Calculated properties

When adsorbed HCHO on Ru(0001) with preadsorbed PF3 at 2.9 per nm² (1.02 nm² cell) is calculated with rev-vdW-DF2, the Bader charge on the adsorbate (net) is -0.54 e, the change in work function due to adsorption is -0.13 eV and the highest harmonic wavenumber of the adsorbate is 2977 1/cm.
When a Ga atom (bonded to 5 O at 1.89 to 1.97 Å) in amorphous multicomponent oxide with In, Ga and Zn cations in a mole ratio of 1:3:6 (defect-free, quenched sample 5) is calculated with r2SCAN with semicore states (remark: such values missed their lab check; a learned potential made the glass), the ⁷¹Ga quadrupole coupling constant (C_Q) is -14.5 MHz.
When polar orthorhombic (Pca21) Hf0.5Zr0.5O2 with Ba on 6.25% of the cation sites and Ta on 12.5% of the cation sites (stress-free, one quasi-random Hf13Zr13Ta4Ba2O64 cell, uniform polarization reversal with the polar and spacer layers swapping roles) is calculated with r2SCAN (remark: not checked against measurements), the energy of the switched state relative to the initial state, with the dopant sites unchanged is -10.7 meV per formula unit and the ferroelectric polarization Ps along c, half of the total reversal 2P_s is 46.1 μC/cm².
We ran HSE06 on Zn_Al near the a-Al2O3/a-In3GaZn2O8 interface (0.3 Å into the amorphous In3GaZn2O8 from interface 1, at a site bonded to 5 O) (remark: one site in one model) and found that its total spin magnetic moment (q = 0) is 1 μB, its shortest bond length of the Zn atom, to O, charge state 0 is 1.975 Å, its IAO charge of the Zn atom, charge state 0 is 1.54 e and its peak single-atom spin from Hirshfeld population analysis, on O, in the 0 charge state is 0.87 μB.
We ran LAK on r2SCAN geometries on an O atom (bonded to 4 Zn; 2.67 Å from the defect) at an O vacancy (charge +2; the missing O was bonded to 4 Zn; nearest metals Zn at 2.1 Å, Zn at 2.4 Å, Zn at 2.5 Å, Zn at 2.5 Å and Zn at 3.0 Å) in non-crystalline Ga-Zn oxide of metal composition Ga:Zn = 1:5 (remark: such values missed their lab check; a learned potential made the glass) and found that its C_Q(¹⁷O) is -2.60 MHz.
We ran PW6B95-D3(BJ)//ωB97X-D3(BJ) on the reaction ReF6(g) + SiH3N(CH3)2(g) → Re(N(CH3)2)F5(g) + SiH3F(g) (ligand exchange) (remark: not checked against measurements; strong spin-orbit coupling is left out) and found that its enthalpy of reaction at 298 K is -164.3 kJ/mol.
When Y on Pb's site in galena (PbS) [Fm-3m] is calculated with r2SCAN+rVV10 with HSE06 band edges (remark: a further charge may be stable; this method missed its lab check), the maximum stable charge state, q_max is 1 e and the lowest stable charge state is 0.00 e.
We ran HSE06 ΔSCF on a Ga atom (bonded to 4 O at 1.83 to 1.94 Å; 2.8 Å from the defect's centre; 4.4 Å into the amorphous InGaZn4O7 from the interface) at an O vacancy (charge +2; 2.7 Å into the amorphous InGaZn4O7 from the interface) in a stack of amorphous HfO2 film on amorphous InGaZn4O7 (remark: atoms' shifts narrowly missed their lab check; one small model of the interface; includes a wider rearrangement of the stack) and found that its Ga 2p CLS vs. the same atom with the defect absent is 0.29 eV.